{"formula": "amorphous In-Ga oxide (In:Ga = 1:5)", "case": "O atom (of a hydroxyl; neighbours Ga at 1.89 Å (which has 4 O), Ga at 2.00 Å (5 O); H at 0.967 Å; 0.97 Å from the defect) at interstitial H (charge +1; as a hydroxyl; nearest metals Ga at 2.5 Å, Ga at 2.5 Å, Ga at 2.7 Å, Ga at 2.8 Å and Ga at 3.1 Å), 1 eV broadening, energy scale calibrated to ZnO's measured peak", "xc": "r2SCAN with a full core hole", "remark": "such values missed their lab check; a learned potential made the glass", "E_onset (O K-edge, σ = 0.25 Mb) [eV]": 533.95, "intensity-weighted mean energy of the O K-edge absorption (528–548 eV) [eV]": 539.82, "energy of the 1st of 4 peaks in the oxygen K-edge X-ray absorption spectrum [eV]": 535.8, "O K-edge NEXAFS peak energy (2nd peak out of 4) [eV]": 540.6, "O K-edge absorption peak energy (3rd of 4 peaks) [eV]": 543.0, "position of the 4th of 4 absorption peaks at the O K edge [eV]": 546.3}
{"formula": "amorphous In-Ga-Zn oxide (In:Ga:Zn = 1:1:2)", "case": "O atom (neighbours Zn at 1.95 Å (which has 4 O), In at 2.12 Å (6 O), In at 2.14 Å (5 O), In at 2.29 Å (6 O)), defect-free, quenched sample 7, 1 eV broadening, energy scale calibrated to ZnO's measured peak", "xc": "LAK with a full core hole on r2SCAN geometries", "remark": "such values missed their lab check; a learned potential made the glass", "E_onset (O K-edge, σ = 0.25 Mb) [eV]": 531.37, "intensity-weighted mean energy of the O K-edge absorption (528–548 eV) [eV]": 538.50, "energy of the 1st of 3 peaks in the oxygen K-edge X-ray absorption spectrum [eV]": 532.9, "O K-edge NEXAFS peak energy (2nd peak out of 3) [eV]": 536.2, "O K-edge absorption peak energy (3rd of 3 peaks) [eV]": 540.6}
{"formula": "amorphous Ga-Zn oxide (Ga:Zn = 1:5)", "case": "O atom (neighbours Zn at 1.95 Å (which has 4 O), Zn at 1.97 Å (4 O), Zn at 2.00 Å (4 O), Zn at 2.14 Å (4 O)), defect-free, quenched sample 5, 1 eV broadening, energy scale calibrated to ZnO's measured peak", "xc": "LAK with a full core hole on r2SCAN geometries", "remark": "such values missed their lab check; a learned potential made the glass", "E_onset (O K-edge, σ = 0.25 Mb) [eV]": 531.68, "intensity-weighted mean energy of the O K-edge absorption (528–548 eV) [eV]": 538.50, "energy of the 1st of 4 peaks in the oxygen K-edge X-ray absorption spectrum [eV]": 533.7, "O K-edge NEXAFS peak energy (2nd peak out of 4) [eV]": 537.5, "O K-edge absorption peak energy (3rd of 4 peaks) [eV]": 541.2, "position of the 4th of 4 absorption peaks at the O K edge [eV]": 543.1}
{"formula": "amorphous mixed oxide of indium, gallium and zinc in the atomic proportions 4:1:1", "case": "O atom (neighbours Zn at 1.98 Å (which has 4 O), In at 2.05 Å (6 O), In at 2.13 Å (5 O)), quenched, defect-free, sample ID 5, 1 eV broadening applied, energy calibrant: measured ZnO peak", "xc": "r2SCAN with a full core hole", "remark": "such values missed their lab check; a learned potential made the glass", "E_onset (O K-edge, σ = 0.25 Mb) [eV]": 531.37, "intensity-weighted mean energy of the O K-edge absorption (528–548 eV) [eV]": 538.37, "energy of the 1st of 3 peaks in the oxygen K-edge X-ray absorption spectrum [eV]": 532.9, "O K-edge NEXAFS peak energy (2nd peak out of 3) [eV]": 537.9, "O K-edge absorption peak energy (3rd of 3 peaks) [eV]": 541.5}
{"formula": "amorphous mixed oxide of indium, gallium and zinc in the atomic proportions 3:2:1", "case": "O atom (neighbours Ga at 1.81 Å (which has 4 O), Zn at 1.94 Å (3 O), In at 2.09 Å (5 O); 2.86 Å from the defect) at an O vacancy (charge 0; the missing O was bonded to 1 Ga and 3 Zn; nearest metals Zn at 1.6 Å, Ga at 1.7 Å, Zn at 2.3 Å, Zn at 2.5 Å and In at 3.2 Å), broadening = 1 eV, energy calibrated to expt. ZnO peak", "xc": "r2SCAN with half a core hole", "remark": "such values missed their lab check; a learned potential made the glass", "E_onset (O K-edge, σ = 0.25 Mb) [eV]": 532.18, "intensity-weighted mean energy of the O K-edge absorption (528–548 eV) [eV]": 538.85, "energy of the 1st of 3 peaks in the oxygen K-edge X-ray absorption spectrum [eV]": 534.5, "O K-edge NEXAFS peak energy (2nd peak out of 3) [eV]": 537.9, "O K-edge absorption peak energy (3rd of 3 peaks) [eV]": 544.1}
{"formula": "non-crystalline In-Ga oxide of metal composition In:Ga = 1:2", "case": "O atom (neighbours Ga at 1.79 Å (which has 4 O), Ga at 1.83 Å (4 O), In at 2.08 Å (5 O)), quenched, defect-free, sample ID 7, 1 eV broadening applied, energy calibrant: measured ZnO peak", "xc": "LAK with a full core hole on r2SCAN geometries", "remark": "such values missed their lab check; a learned potential made the glass", "E_onset (O K-edge, σ = 0.25 Mb) [eV]": 532.91, "intensity-weighted mean energy of the O K-edge absorption (528–548 eV) [eV]": 538.99, "energy of the 1st of 3 peaks in the oxygen K-edge X-ray absorption spectrum [eV]": 535.0, "O K-edge NEXAFS peak energy (2nd peak out of 3) [eV]": 537.4, "O K-edge absorption peak energy (3rd of 3 peaks) [eV]": 545.0}
{"formula": "amorphous mixed oxide of indium, gallium and zinc in the atomic proportions 5:1:6", "case": "O atom (of a hydroxyl; neighbours In at 2.19 Å (which has 5 O), In at 2.19 Å (6 O), In at 2.25 Å (5 O); H at 0.969 Å; 0.97 Å from the defect) at interstitial H (charge +1; as a hydroxyl; nearest metals In at 2.5 Å, In at 2.6 Å, In at 2.7 Å, Ga at 2.7 Å and Zn at 3.0 Å), broadening = 1 eV, energy calibrated to expt. ZnO peak", "xc": "r2SCAN with a full core hole", "remark": "such values missed their lab check; a learned potential made the glass", "E_onset (O K-edge, σ = 0.25 Mb) [eV]": 533.78, "intensity-weighted mean energy of the O K-edge absorption (528–548 eV) [eV]": 539.25, "energy of the 1st of 3 peaks in the oxygen K-edge X-ray absorption spectrum [eV]": 535.3, "O K-edge NEXAFS peak energy (2nd peak out of 3) [eV]": 539.9, "O K-edge absorption peak energy (3rd of 3 peaks) [eV]": 542.1}
{"formula": "non-crystalline In-Zn oxide of metal composition In:Zn = 2:1", "case": "O atom (neighbours Zn at 1.89 Å (which has 4 O), In at 2.12 Å (5 O), Zn at 2.13 Å (5 O), In at 2.32 Å (6 O)), quenched, defect-free, sample ID 7, 1 eV broadening applied, energy calibrant: measured ZnO peak", "xc": "LAK with a full core hole on r2SCAN geometries", "remark": "such values missed their lab check; a learned potential made the glass", "E_onset (O K-edge, σ = 0.25 Mb) [eV]": 531.63, "intensity-weighted mean energy of the O K-edge absorption (528–548 eV) [eV]": 538.15, "energy of the 1st of 3 peaks in the oxygen K-edge X-ray absorption spectrum [eV]": 533.6, "O K-edge NEXAFS peak energy (2nd peak out of 3) [eV]": 536.3, "O K-edge absorption peak energy (3rd of 3 peaks) [eV]": 546.1}
{"formula": "amorphous In-Ga-Zn oxide (In:Ga:Zn = 2:1:3)", "case": "O atom (neighbours Zn at 1.92 Å (which has 4 O), Zn at 1.95 Å (4 O), In at 2.23 Å (6 O), Zn at 2.37 Å (5 O)), defect-free, quenched sample 7, 1 eV broadening, energy scale calibrated to ZnO's measured peak", "xc": "LAK with a full core hole on r2SCAN geometries", "remark": "such values missed their lab check; a learned potential made the glass", "E_onset (O K-edge, σ = 0.25 Mb) [eV]": 531.52, "intensity-weighted mean energy of the O K-edge absorption (528–548 eV) [eV]": 537.94, "energy of the 1st of 2 peaks in the oxygen K-edge X-ray absorption spectrum [eV]": 533.7, "O K-edge NEXAFS peak energy (2nd peak out of 2) [eV]": 537.4}
{"formula": "amorphous mixed oxide of indium, gallium and zinc in the atomic proportions 2:3:1", "case": "O atom (neighbours Ga at 1.90 Å (which has 4 O), Zn at 2.03 Å (4 O), In at 2.08 Å (4 O), In at 2.41 Å (5 O); 2.58 Å from the defect) at an O vacancy (charge +2; the missing O was bonded to 4 In; nearest metals In at 2.0 Å, In at 2.3 Å, In at 2.3 Å, In at 2.4 Å and Ga at 3.8 Å), broadening = 1 eV, energy calibrated to expt. ZnO peak", "xc": "LAK with a full core hole on r2SCAN geometries", "remark": "such values missed their lab check; a learned potential made the glass; includes a lasting rearrangement of the glass", "E_onset (O K-edge, σ = 0.25 Mb) [eV]": 532.16, "intensity-weighted mean energy of the O K-edge absorption (528–548 eV) [eV]": 538.17, "energy of the 1st of 2 peaks in the oxygen K-edge X-ray absorption spectrum [eV]": 533.9, "O K-edge NEXAFS peak energy (2nd peak out of 2) [eV]": 537.0}
{"formula": "amorphous mixed oxide of indium, gallium and zinc in the atomic proportions 1:4:1", "case": "O atom (neighbours Ga at 1.87 Å (which has 5 O), Ga at 1.92 Å (5 O), In at 2.10 Å (5 O)), quenched, defect-free, sample ID 8, 1 eV broadening applied, energy calibrant: measured ZnO peak", "xc": "r2SCAN with half a core hole", "remark": "such values missed their lab check; a learned potential made the glass", "E_onset (O K-edge, σ = 0.25 Mb) [eV]": 532.47, "intensity-weighted mean energy of the O K-edge absorption (528–548 eV) [eV]": 539.07, "energy of the 1st of 2 peaks in the oxygen K-edge X-ray absorption spectrum [eV]": 536.0, "O K-edge NEXAFS peak energy (2nd peak out of 2) [eV]": 538.5}
{"formula": "non-crystalline Ga-Zn oxide of metal composition Ga:Zn = 1:1", "case": "O atom (neighbours Ga at 1.82 Å (which has 4 O), Ga at 1.93 Å (5 O), Zn at 2.01 Å (4 O); 1.91 Å from the defect) at an O vacancy (charge +2; the missing O was bonded to 2 Ga and 1 Zn; nearest metals Zn at 2.1 Å, Ga at 2.1 Å, Ga at 2.5 Å, Ga at 3.1 Å and Ga at 3.7 Å), broadening = 1 eV, energy calibrated to expt. ZnO peak", "xc": "LAK with a full core hole on r2SCAN geometries", "remark": "such values missed their lab check; a learned potential made the glass; includes a lasting rearrangement of the glass", "E_onset (O K-edge, σ = 0.25 Mb) [eV]": 532.18, "intensity-weighted mean energy of the O K-edge absorption (528–548 eV) [eV]": 538.56, "energy of the 1st of 2 peaks in the oxygen K-edge X-ray absorption spectrum [eV]": 534.5, "O K-edge NEXAFS peak energy (2nd peak out of 2) [eV]": 542.2}